1. WNiSi in Pnma, (001) surface, 10.4 Å film: HSE density of electronic states g(E) within roughly 0.2 eV on either side of the Fermi level 0.421 states/eV per atom
2. PdY₂As₂ (101̄0) surface in P6₃mc, slab thickness = 11.0 Å: r²SCAN density of electronic states g(E) within roughly 0.2 eV on either side of the Fermi level 0.264 states/eV per atom
3. IrV₃ in Fm3̄m: HISS+SOC density of electronic states g(E) within roughly 0.2 eV on either side of the Fermi level 0.257 states/eV per atom, mean magnitude of the group velocity on the Fermi surface 3.053 10⁵ m/s
4. Zr₅YN₆ (010) surface in C2/m, slab thickness = 14.6 Å: r²SCAN density of electronic states g(E) within roughly 0.2 eV on either side of the Fermi level 0.319 states/eV per atom
5. Pd₁₂W (001) surface in Im3̄, slab thickness = 7.3 Å: vdW-DF3-opt2 density of electronic states g(E) within roughly 0.2 eV on either side of the Fermi level 1.163 states/eV per atom
6. WPd8 in I4/mmm, (100) surface, 8.2 Å film: GGA-PBEsol density of electronic states g(E) within roughly 0.2 eV on either side of the Fermi level 1.100 states/eV per atom
7. AuPdSb₂ (101̄0) surface in P3̄m1, slab thickness = 14.7 Å: WC density of electronic states g(E) within roughly 0.2 eV on either side of the Fermi level 0.467 states/eV per atom
8. La4RhPd in P4/mcc, (101) surface, 7.1 Å film: r²SCAN density of electronic states g(E) within roughly 0.2 eV on either side of the Fermi level 1.140 states/eV per atom